Calculated properties

4H-CSi, Rh(Si) defect, 4H polytype, charge -1, spin 1, on the hexagonal site of Si, about Cs symmetry, nucleus: C with 4 Si at 1.87 to 1.89 Å, 4.77 Å from the atom with the most spin, mean of 2 alike by r²SCAN on HSE06 geometries (remark: the ground state is unsure; in a test radical the isotropic part was over 25% off the all-electron value) -> isotropic ¹³C hyperfine coupling a 9.99 MHz, axial ¹³C hyperfine coupling b (A∥ = a + 2b) 0.83 MHz
diamond (C), (Ge(C)–Be(C)) defect complex, charge -1, spin 1/2, about C3v symmetry, nucleus: C with 4 C at 1.53 to 1.56 Å, 3.77 Å from the atom with the most spin, mean of 3 alike by DD-PBE0 on HSE06 geometries -> isotropic ¹³C hyperfine coupling a 19.1 MHz, axial ¹³C hyperfine coupling b (A∥ = a + 2b) 2.94 MHz, net spin on the atom (in its Voronoi cell) 0.025 electrons